Within ωB97M-V/SMD//B3LYP-D4, the aqueous cleavage of the Si-N bond of Si(OH)3-NHSiH3 (a cluster model of silicon nitride) by HF with HCl (3 further explicit waters, etchant at 1 mol/L, its parts already together, associative path) (remark: this method missed its lab check; ωB97M-V's Si-N barriers are far below those from measured etch rates) is found to have a gas-phase electronic part of the Gibbs energy barrier at 25 °C of -82.3 kJ/mol, a continuum solvation part of the Gibbs energy barrier at 25 °C of 29.0 kJ/mol, a zero-point part of the Gibbs energy barrier at 25 °C of 17.9 kJ/mol, a thermal enthalpy part of the Gibbs energy barrier at 25 °C of -1.8 kJ/mol and an entropic (-TΔS) part of the Gibbs energy barrier at 25 °C of 58.3 kJ/mol.
Si–Ge bond oxidation in SiF$_3$-GeH$_3$ (SiGe cluster model) by aqueous H$_2$O$_2$ (multistep oxidation in 1 M etchant with 3 extra explicit solvent waters) was studied in ωB97M-V/SMD//B3LYP-D4 (remark: this method missed its lab check; ωB97M-V's barriers for Ge and SiGe are far above those from measured etch rates), where its gas-phase electronic part of the Gibbs energy barrier at 25 °C equals -12.1 kJ/mol, its continuum solvation part of the Gibbs energy barrier at 25 °C equals 19.0 kJ/mol, its zero-point part of the Gibbs energy barrier at 25 °C equals 0.5 kJ/mol, its thermal enthalpy part of the Gibbs energy barrier at 25 °C equals -1.5 kJ/mol and its entropic (-TΔS) part of the Gibbs energy barrier at 25 °C equals 56.2 kJ/mol.
Within ωB97M-V/SMD//B3LYP-D4, the cleavage of the Ge–Si bond by aqueous OH⁻ in the Ge(SiH$_3$)$_3$-SiH$_3$ cluster model of SiGe (adduct-free direct pathway, 1 M etchant, 3 added explicit waters) (remark: this method missed its lab check; ωB97M-V's barriers for Ge and SiGe are far above those from measured etch rates) is found to have a gas-phase electronic part of the Gibbs energy barrier at 25 °C of 18.0 kJ/mol, a continuum solvation part of the Gibbs energy barrier at 25 °C of 66.5 kJ/mol, a zero-point part of the Gibbs energy barrier at 25 °C of -4.6 kJ/mol, a thermal enthalpy part of the Gibbs energy barrier at 25 °C of -0.6 kJ/mol and an entropic (-TΔS) part of the Gibbs energy barrier at 25 °C of 54.4 kJ/mol.
Within ωB97M-V/SMD//B3LYP-D4, Ga–P bond oxidation in GaCl$_2$(H$_2$O)-PH$_2$ (GaP cluster model) by aqueous Br$_2$ (multistep oxidation in 1 M etchant with 3 extra explicit solvent waters) (remark: this method missed its lab check; the metal has fewer neighbors than in many solids, so may react far more easily than its film; the metal may hold too few waters; ωB97M-V's barriers on metals are below measured ones) is found to have a gas-phase electronic part of the Gibbs energy barrier at 25 °C of -89.4 kJ/mol, a continuum solvation part of the Gibbs energy barrier at 25 °C of 66.4 kJ/mol, a zero-point part of the Gibbs energy barrier at 25 °C of 3.3 kJ/mol, a thermal enthalpy part of the Gibbs energy barrier at 25 °C of 0.0 kJ/mol and an entropic (-TΔS) part of the Gibbs energy barrier at 25 °C of 56.7 kJ/mol.
Within ωB97M-V/SMD//B3LYP-D4, the aqueous cleavage of the Si-N bond of SiF3-NHSiH3 (a cluster model of silicon nitride) by HF2⁻ (no further explicit waters, etchant at 1 mol/L, associative path) (remark: this method missed its lab check; with so few waters the separated reactants lie too high, so the etchant seems too reactive; ωB97M-V's Si-N barriers are far below those from measured etch rates) is found to have a gas-phase electronic part of the Gibbs energy barrier at 25 °C of 98.0 kJ/mol, a continuum solvation part of the Gibbs energy barrier at 25 °C of -64.0 kJ/mol, a zero-point part of the Gibbs energy barrier at 25 °C of 0.9 kJ/mol, a thermal enthalpy part of the Gibbs energy barrier at 25 °C of -3.2 kJ/mol and an entropic (-TΔS) part of the Gibbs energy barrier at 25 °C of 7.7 kJ/mol.
Within ωB97M-V/SMD//B3LYP-D4, aqueous-phase Si–Cl scission of SiCl(OH)$_2$-Cl by the OH⁻ ion (adduct-free direct pathway, 1 M etchant, 3 added explicit waters) (remark: this method missed its lab check) is found to have a gas-phase electronic part of the Gibbs energy barrier at 25 °C of 75.2 kJ/mol, a continuum solvation part of the Gibbs energy barrier at 25 °C of -25.8 kJ/mol, a zero-point part of the Gibbs energy barrier at 25 °C of -2.5 kJ/mol, a thermal enthalpy part of the Gibbs energy barrier at 25 °C of -0.2 kJ/mol and an entropic (-TΔS) part of the Gibbs energy barrier at 25 °C of 0.4 kJ/mol.
Within ωB97M-V/SMD//B3LYP-D4, the wet-etch step in which aqueous F⁻ breaks the Ti-O bond of the TiO$_2$ cluster model TiF$_3$-OTi(OH)$_3$ (3 additional explicit H₂O, etchant at 1 mol L⁻¹, path starting with binding of the new group at the metal center) (remark: this method missed its lab check; the metal has fewer neighbors than in many solids, so may react far more easily than its film; the metal may hold too few waters; ωB97M-V's barriers on metals are below measured ones; forms with a further bridge, which can be much lower, were left out) is found to have a gas-phase electronic part of the Gibbs energy barrier at 25 °C of 100.4 kJ/mol, a continuum solvation part of the Gibbs energy barrier at 25 °C of -45.1 kJ/mol, a zero-point part of the Gibbs energy barrier at 25 °C of -7.1 kJ/mol, a thermal enthalpy part of the Gibbs energy barrier at 25 °C of -3.9 kJ/mol and an entropic (-TΔS) part of the Gibbs energy barrier at 25 °C of 6.8 kJ/mol.
the aqueous cleavage of the Si-O bond of Si(OSiH3)2(SiH3)-OSiH3 (a cluster model of silicon's native oxide) by OH⁻ (associative attack at 1 molar etchant, with 3 more water molecules included explicitly) was studied in ωB97M-V/SMD//B3LYP-D4 (remark: this method missed its lab check), where its gas-phase electronic part of the Gibbs energy barrier at 25 °C equals -113.4 kJ/mol, its continuum solvation part of the Gibbs energy barrier at 25 °C equals 73.0 kJ/mol, its zero-point part of the Gibbs energy barrier at 25 °C equals 16.8 kJ/mol, its thermal enthalpy part of the Gibbs energy barrier at 25 °C equals -5.9 kJ/mol and its entropic (-TΔS) part of the Gibbs energy barrier at 25 °C equals 70.9 kJ/mol.
the cleavage of the Si–Ge bond by aqueous HF$_2$⁻ in the SiH$_2$(OH)-GeH$_3$ cluster model of SiGe (associative attack at 1 molar etchant, with 3 more water molecules included explicitly) was studied in ωB97M-V/SMD//B3LYP-D4 (remark: this method missed its lab check; ωB97M-V's barriers for Ge and SiGe are far above those from measured etch rates), where its gas-phase electronic part of the Gibbs energy barrier at 25 °C equals -29.3 kJ/mol, its continuum solvation part of the Gibbs energy barrier at 25 °C equals 30.0 kJ/mol, its zero-point part of the Gibbs energy barrier at 25 °C equals -0.3 kJ/mol, its thermal enthalpy part of the Gibbs energy barrier at 25 °C equals 0.3 kJ/mol and its entropic (-TΔS) part of the Gibbs energy barrier at 25 °C equals 49.6 kJ/mol.
the aqueous cleavage of the Si-O bond of Si(CH3)3-OSi(CH3)2(OSi(CH3)3) by acid hydrolysis with H3O⁺ (adduct-free direct pathway, 1 M etchant, 3 added explicit waters) was studied in ωB97M-V/SMD//B3LYP-D4 (remark: this method missed its lab check; probably too high, as the hydronium must stay beside the bond), where its gas-phase electronic part of the Gibbs energy barrier at 25 °C equals -25.3 kJ/mol, its continuum solvation part of the Gibbs energy barrier at 25 °C equals 53.1 kJ/mol, its zero-point part of the Gibbs energy barrier at 25 °C equals 6.8 kJ/mol, its thermal enthalpy part of the Gibbs energy barrier at 25 °C equals 3.2 kJ/mol and its entropic (-TΔS) part of the Gibbs energy barrier at 25 °C equals 46.3 kJ/mol.
HF-mediated Si–N bond cleavage in the Si(NH$_2$)$_2$F-NHSiH$_3$ cluster model of SiN_x in water (associative attack at 1 molar etchant, with 6 more water molecules included explicitly) was studied in ωB97M-V/SMD//B3LYP-D4 (remark: this method missed its lab check; probably overstates the barrier, as another protonated group would leave first; ωB97M-V's Si-N barriers are far below those from measured etch rates), where its gas-phase electronic part of the Gibbs energy barrier at 25 °C equals 66.8 kJ/mol, its continuum solvation part of the Gibbs energy barrier at 25 °C equals -7.0 kJ/mol, its zero-point part of the Gibbs energy barrier at 25 °C equals -6.2 kJ/mol, its thermal enthalpy part of the Gibbs energy barrier at 25 °C equals 0.1 kJ/mol and its entropic (-TΔS) part of the Gibbs energy barrier at 25 °C equals -0.6 kJ/mol.
the cleavage of the W–O bond by aqueous OH⁻ in the WO$_2$(OH)-OWO$_2$OH cluster model of WO$_3$ (4 more waters included explicitly, 1 mol dm⁻³ etchant, proceeds by hydrolysis) was studied in ωB97M-V/SMD//B3LYP-D4 (remark: this method missed its lab check; the metal has fewer neighbors than in many solids, so may react far more easily than its film; the metal may hold too few waters; ωB97M-V's barriers on metals are below measured ones; forms with a further bridge, which can be much lower, were left out), where its gas-phase electronic part of the Gibbs energy barrier at 25 °C equals 35.0 kJ/mol, its continuum solvation part of the Gibbs energy barrier at 25 °C equals 27.7 kJ/mol, its zero-point part of the Gibbs energy barrier at 25 °C equals -7.0 kJ/mol, its thermal enthalpy part of the Gibbs energy barrier at 25 °C equals -3.5 kJ/mol and its entropic (-TΔS) part of the Gibbs energy barrier at 25 °C equals 2.8 kJ/mol.
the aqueous cleavage of the Si-H bond of Si(SiH3)3-H (a cluster model of silicon) by HF2⁻ with NH4⁺ (3 extra explicit H2O, [preassociated etchant] = 1 M, associative mechanism) was studied in ωB97M-V/SMD//B3LYP-D4 (remark: this method missed its lab check), where its gas-phase electronic part of the Gibbs energy barrier at 25 °C equals 65.6 kJ/mol, its continuum solvation part of the Gibbs energy barrier at 25 °C equals -24.0 kJ/mol, its zero-point part of the Gibbs energy barrier at 25 °C equals -2.8 kJ/mol, its thermal enthalpy part of the Gibbs energy barrier at 25 °C equals 2.6 kJ/mol and its entropic (-TΔS) part of the Gibbs energy barrier at 25 °C equals 47.4 kJ/mol.
Within ωB97M-V/SMD//B3LYP-D4, Si nitride Si-N bond cleavage by HF$_2$⁻ (Si(NH$_2$)$_2$F-NHSiH$_3$ cluster, aqueous phase) (1 further explicit water, etchant at 1 mol/L, associative path) (remark: this method missed its lab check; probably overstates the barrier, as another protonated group would leave first; with so few waters the separated reactants lie too high, so the etchant seems too reactive; ωB97M-V's Si-N barriers are far below those from measured etch rates) is found to have a gas-phase electronic part of the Gibbs energy barrier at 25 °C of 38.7 kJ/mol, a continuum solvation part of the Gibbs energy barrier at 25 °C of 13.2 kJ/mol, a zero-point part of the Gibbs energy barrier at 25 °C of -8.2 kJ/mol, a thermal enthalpy part of the Gibbs energy barrier at 25 °C of -3.2 kJ/mol and an entropic (-TΔS) part of the Gibbs energy barrier at 25 °C of 7.3 kJ/mol.
Si-O bond breaking by H2O, with assistance from HF, in the water-solvated Si(OSiH$_3$)(OH)$_2$-OSiH$_3$ cluster model of SiO$_2$ (associative attack at 1 molar etchant, with 3 more water molecules included explicitly) was studied in ωB97M-V/SMD//B3LYP-D4 (remark: this method missed its lab check), where its gas-phase electronic part of the Gibbs energy barrier at 25 °C equals 29.6 kJ/mol, its continuum solvation part of the Gibbs energy barrier at 25 °C equals -11.6 kJ/mol, its zero-point part of the Gibbs energy barrier at 25 °C equals 6.5 kJ/mol, its thermal enthalpy part of the Gibbs energy barrier at 25 °C equals -6.7 kJ/mol and its entropic (-TΔS) part of the Gibbs energy barrier at 25 °C equals 72.1 kJ/mol.
Within ωB97M-V/SMD//B3LYP-D4, the aqueous cleavage of the Si-Si bond of SiH(OSiH3)(SiH3)-SiH3 (a cluster model of silicon's native oxide) by HF (associative attack at 1 molar etchant, with 3 more water molecules included explicitly) (remark: this method missed its lab check) is found to have a gas-phase electronic part of the Gibbs energy barrier at 25 °C of 92.1 kJ/mol, a continuum solvation part of the Gibbs energy barrier at 25 °C of -54.2 kJ/mol, a zero-point part of the Gibbs energy barrier at 25 °C of -4.0 kJ/mol, a thermal enthalpy part of the Gibbs energy barrier at 25 °C of -0.1 kJ/mol and an entropic (-TΔS) part of the Gibbs energy barrier at 25 °C of 52.6 kJ/mol.